compound; space group; theory; remark; formation energy [eV/atom]
Hf3ZrN4O2; Amm2; r2SCAN meta-GGA; -; -2.50
TaNb2Al9; C2/m; DFT (PBEsol); -; -0.40
CuRu5Pt2Zn2; C2; DFT (PBEsol); -; 0.10
CeAu4Zn2; I4/mmm; r2SCAN meta-GGA; -; -0.55
YRu2GeSi; I4mm; r2SCAN meta-GGA; -; -0.85
PtCoCu2Al4; I4/mmm; PET-OMat-S (machine-learned potential); -; -0.48
RhPt4; R-3m; HSE06 hybrid DFT; doubtful: it includes the strain energy of another functional's geometry; 0.00
Ta4TiC5; Immm; DFT (PBEsol); -; -0.75
ZrTiS2Se2; Cm; rVV10; -; -1.37
InNbO4; C2/m; DFT (PBEsol); -; -2.27
L21 MnRu2Ga; -; DFT (PBEsol); not the ground state; -0.23
Y5AgSeS3; Cm; r2SCAN meta-GGA; -; -1.82
PbGaF5; C2/c; r2SCAN meta-GGA; doubtful: it relaxed to a cell whose proportions differ from the given one's by over 8%; -2.76
BaSrTaNbO6; F-43m; r2SCAN meta-GGA; -; -3.16
AgZnInSe3; Cm; HSE06 hybrid DFT; -; -0.64
Mn12Al3Ga; Im-3m; DFT (PBEsol); -; 0.00
1T-Ta2CS2; P-3m1; r2SCAN+rVV10; -; -1.14
CdAlAsSe; R3m; PET-OMAD-S (machine-learned potential); -; -0.50
Zr3Au3Cu2; P-62m; SOGGA; doubtful: it includes the strain energy of another functional's geometry; -0.39
MgLaAgIn; F-43m; PET-MAD-S 1.6 (machine-learned potential); -; -0.40
PdAuSn; I4mm; HSE06 hybrid DFT; doubtful: it includes the strain energy of another functional's geometry; -0.37
ZrMo6P4; P-6m2; SevenNet-l3i5 (machine-learned potential); -; -0.70
MgPd3Cu2; P-3m1; HSE06 hybrid DFT; doubtful: it includes the strain energy of another functional's geometry; -0.51
TaRh; Pmma; HSE06 hybrid DFT; doubtful: it includes the strain energy of another functional's geometry; -0.61